Computed values

At the r²SCAN level, double perovskite barium magnesium tungstate shows a mass density of 7.20 g/cm^3 and a cohesive energy (E_coh) of 6.09 eV/atom.
According to r²SCAN, LaNb₄O₆ (#123) has a net spin moment of 0.00 Bohr magnetons per atom.
At the anisotropic Eliashberg theory in PBEsol level, lanthanum platinum borocarbide (#139) shows a superconducting transition temperature from anisotropic Eliashberg theory of 7.1 K. Experiment gives it a superconducting temperature of 10 K (LuNi2B2C type).
At the r2SCAN+rVV10 level, PbNbS₂ (#194) shows an enthalpy of formation of -1.06 eV/atom.
At the r²SCAN level, BYF (#12) shows a net spin moment of 0.00 Bohr magnetons per atom.
At the GGA-PBEsol level, LiBe₂B₂ (#141) shows a net spin moment of 0.00 Bohr magnetons per atom.
According to a learned potential, at 300 K with vibrations, on a structure that the potential relaxed and DFT didn't, LuPdAs (#186) has a V(300 K) from an ML potential including phonons of 18.81 Å³/atom.
At the r2SCAN+rVV10, averaged at 300 K level, chalcopyrite cadmium germanium diarsenide shows a direction-averaged hole mass of 0.17 m₀. As measured, it has a hole mass of 0.3 m_e (chalcopyrite, 300 K).
According to r²SCAN, KCo₂As₂ (#139) has a phonon-limited resistivity at 300 K along the most conductive direction (r2SCAN) of 16.49 μΩ·cm, a resistivity anisotropy ρ_max/ρ_min (r2SCAN) of 7.12, a ρ_ph(77 K) from Ziman's resistivity formula of 3.51 μΩ·cm, a phonon-limited (1/ρ)(dρ/dT) at T = 300 K from r2SCAN of 0.37 % per K, an electron transport lifetime τ_tr at 300 K (Drude model, r2SCAN) of 21.2 fs and a plasma energy ħω_p (r2SCAN) of 3.16 eV.
At the r²SCAN level, BaMg3Cd2 (P6/mmm) shows an enthalpy of formation of -0.21 eV/atom.
According to r²SCAN, ScNi₄Ga (#216) has a mass density of 7.73 g/cm^3, a decomposition energy (negative if stable) of 20 meV per atom, a cohesive energy (E_coh) of 4.65 eV/atom and a N(E_F) of 0.75 per eV per atom.
At the r²SCAN level, hafnium titanate (#14) shows a net spin moment of 0.00 Bohr magnetons per atom.